Calculated properties

Formula  Space group  Theory  Average Bader volume of N [Å³]  Average Bader volume of H [Å³]  Average Bader volume of U [Å³]  Average Bader volume of C [Å³]  Average Bader volume of O [Å³]
C7H7NO5U  P-1  r2SCAN+rVV10  13.1  5.6  14.6  9.1  16.1